First-principles data

Compound  Space group  Method  Remark  net magnetization [μB per atom]
BaNdCuO$_5$B  #100  r²SCAN  4f moments left out  0.00
Au$_2$Mn$_3$La  #191  r²SCAN  the magnetic order is undecided  0.00
Zn$_2$RuRe$_2$P$_3$  #6  r2SCAN+rVV10  -  0.00
VAlO$_3$  #148  r²SCAN  the magnetic order is undecided  0.00
InC  Pc  r2SCAN+rVV10  -  0.00
Ba3La2Sb4  C2/c  r²SCAN  -  0.00
Ti$_5$Cu$_5$Ba$_2$K$_2$F$_{36}$  #2  r2SCAN+U  -  0.02
ilmenite-type SnTiO$_3$  #148  r²SCAN  -  0.00
SnIn$_2$Ti  #51  r²SCAN  -  0.00
Ge$_3$Se$_4$  #143  r2SCAN+rVV10  -  0.00
Nb$_2$Ag$_2$S$_5$  #12  r2SCAN+rVV10  -  0.00
AlFe$_3$Nb$_2$  #194  r²SCAN  -  0.00